r2SCAN meta-GGA predicts that the B_Ge–S_Ge center in diamond-cubic germanium in Fd-3m, #227 (at the measured lattice, charge +1, atom: S with 3 Ge at 2.43 Å and 1 B at 3.10 Å, part of the defect) has a ground-state Bader charge of S of -0.75 e.